Simulation summary

We ran PET-OMat-S (machine-learned potential) on In3Ga2AsSb4 (R3m) and found that its elastic tensor component C44 is 19.17 GPa.
When beta-germanium nitride is calculated with DFT (PBE), the cell parameter a is 8.121 Å and the c lattice constant is 3.111 Å. In experiments on it, a = 8.038, c = 3.074 Å (β).
When Bi replacing Sn (site 2 of 2) in GeSi2C2Sn (P3m1) (16.7% Bi substitution) is calculated with r2SCAN+SOC, the mean density of states in a window of roughly ±0.4 eV centred on E_F is 0.108 states/eV per atom.
When a 2D slab of Cu2TeS2Se2 (Fmm2) (1 ML) is calculated with DFT-LDA (remark: doubtful), the E_vac − E_VBM is 5.45 eV.